{"formula": "Co3 Ni1 Sb12", "sg": "No. 148", "xc": "r²SCAN", "ρλ product along the least favorable axis [×10⁻¹⁶ Ω m²]": 63.6, "current spin polarisation P [%]": 64}
{"formula": "Ge1 Mg4 Pd2 Si1", "sg": "No. 187", "xc": "r²SCAN", "nearest-neighbour bond length d(Pd–Ge) [Å]": 2.50, "nearest-neighbour bond length d(Pd–Si) [Å]": 2.50, "dNN(Mg–Mg) [Å]": 2.81}